DFT results

- cubic ordered Zr0.75Ti0.25O2 (P-43m, No. 215), at 2.5 GPa: GGA-PBEsol effective mass of electrons 2.50 m_0
- InBPAs (Pmn21): r²SCAN effective mass of electrons 0.35 m_0
- tetragonal MgBr2 (magnesium bromide) (I-42d, No. 122): GGA-PBEsol effective mass of electrons 0.36 m_0
- triclinic ordered Sn0.375Ge0.625Se (P1, No. 1): r²SCAN effective mass of electrons 0.24 m_0
- trigonal Bi1 Br6 Cd1 Cs1 (P-31c, No. 163): r²SCAN (remark: doubtful) effective mass of electrons 1.16 m_0
- Sr5CaO6 (C2/m): v2-sregTM (remark: doubtful) effective mass of electrons 0.52 m_0
- orthorhombic Al2Se3 (aluminum selenide) (Pna21, No. 33), at 3 GPa: r²SCAN (remark: doubtful) effective mass of electrons 0.40 m_0
- orthorhombic Li2Si3O7 (lithium trisilicate) (Pbcm, No. 57), uniaxial [100] strain of -1.6%: r²SCAN effective mass of electrons 0.55 m_0
- cubic Rb2SnCl6 (rubidium hexachlorostannate) (Fm-3m, No. 225), lattice parameters set to K2SnCl6 values: r²SCAN effective mass of electrons 0.48 m_0
- C8H12 (C2/c), at 4 GPa: GLLB-SC effective mass of electrons 1.16 m_0
- orthorhombic ordered Sn0.25Si0.75O2 (Immm, No. 71), uniaxial [100] strain of -2.25%: r²SCAN effective mass of electrons 0.38 m_0
- tetragonal Al1 K1 Mg2 Te4 (I-42m, No. 121): GGA-PBEsol (remark: doubtful: it relaxed to a cell whose proportions differ from the given one's by over 8%) effective mass of electrons 0.18 m_0
- C4H5N3O5 (P-1), at 2 GPa: r²SCAN (remark: doubtful) effective mass of electrons 4.83 m_0
- orthorhombic Al2 As3 In2 Sb1 (Fmm2, No. 42): GGA-PBEsol effective mass of electrons 0.05 m_0
- monoclinic Ga2 Mg3 P4 (C2/c, No. 15), at 6 GPa: GGA-PBEsol effective mass of electrons 0.32 m_0
- triclinic C5H5N3S (P-1, No. 2): MS1 effective mass of electrons 2.32 m_0